DFT results

r²SCANh predicts that Lu3SbO7 (Cmcm) has a formation energy of -3.22 eV/atom.
r²SCAN+rVV10 gives trigonal HgSc2Se4 (No. 164) a formation energy of -1.39 eV/atom.
r²SCAN+D4 predicts that cubic AsCl5 (arsenic pentachloride) (No. 215) has a formation energy of -0.60 eV/atom.
r²SCANh gives Ni2In-type strontium hydride a formation energy of -0.63 eV/atom. In the lab, SrH2 (orthorhombic, Pnma) shows a formation enthalpy of -180 kJ/mol.
r²SCAN+U gives triclinic Mn2SnVO6 (No. 1) a formation energy of -2.13 eV/atom.
PBE predicts that orthorhombic V5B4S4 (No. 44) has a formation energy of -0.82 eV/atom.
r2SCAN gives FeTc3O12 (R-3c) a formation energy of -1.46 eV/atom.
PBE predicts that Na3GdCl6 (R-3) has a formation energy of -2.05 eV/atom.